DFT results

crystal; space group; case; method; remark; result
Sc4P2SbAsO16; Immm; -; SevenNet-0 (machine-learned potential); -; V/N 10.6 Å^3/atom
BaRh4O8; R-3m; substitutional P impurity at the O site (P_O) (site 1 of 2), site fraction 1/16; r2SCAN+rVV10; -; substitution energy 1.89 eV
LaCuRhGe2; I-4m2; (100) surface, t_film = 8.4 Å; HSE03; doubtful: it includes the strain energy of another functional's geometry; surface energy σ 1.21 J/m²
avogadrite (KBF4); Pnma; (100) surface, t_film = 13.0 Å; DFT-LDA; doubtful: it includes the strain energy of another functional's geometry; surface energy σ 0.30 J/m²
Ba4Sn11Ge; Imm2; -; MACE-MPA-0 (machine-learned potential); -; "shear modulus (VRH average) 17.42 GPa; Young's modulus (Voigt–Reuss–Hill average) 44.94 GPa; highest phonon frequency at q = 0 for the cell used in the calculation 144.6 1/cm; ΔH_mix relative to BaGe3 (I4/mmm) and BaSn3 (I4/mmm) 0.838 meV per atom; Hill-averaged Poisson ratio 0.290; longitudinal sound velocity v_l (polycrystalline) 3.064 km s⁻¹"
Ba2OsHO6; Cm; substitutional La impurity at the Ba site (La_Ba), site fraction 1/10; HSE; not the ground state; "computed ε(lowest unoccupied) − ε(highest occupied) 1.075 eV; total magnetic moment per cell 6 Bohr magnetons; max. atomic spin moment m_s 0.949 Bohr magnetons"
CeO; Fm-3m; (001) surface, t_film = 12.3 Å; HSE03; doubtful: it includes the strain energy of another functional's geometry; surface energy σ 1.13 J/m²
TiVO4; P212121; -; r²SCAN; -; computed electronic band gap 0.28 eV
YAu2Al4Si; P4/nmm; -; r²SCAN; -; "a-axis lattice constant 5.921 Å; c-axis lattice parameter 8.405 Å"
Al4As3Sb; Cm; Si substituting for As (site 3 of 4), 1 in 12; MACE-MPA-0 (machine-learned potential); -; substitution energy 1.55 eV
hexagonal Ga2S3; -; substitutional Ge impurity at the S site (Ge_S) (site 3 of 3), site fraction 1/18; r2SCAN+rVV10; -; substitution energy 2.36 eV
tetragonal PbTiO3; P4mm; Mn substituting for Ti, 1 in 8; r²SCAN; -; substitution energy 4.54 eV
TaMoN; P4/nmm; (101) surface, t_film = 8.6 Å; r²SCAN; -; surface energy σ 3.43 J/m²
GaAlS3; R32; neutral Ga vacancy (V_Ga), 40-atom supercell, referenced to the pure elements; r²SCAN; -; E_f 5.07 eV
MgCu2SiS2Se2; Fmm2; (110) surface, t_film = 13.8 Å; HSE; -; ionization energy 6.28 eV
CrRh2; I41/amd; (001) surface, 5.6 Å film; GGA-PBEsol; -; surface energy σ 3.02 J/m²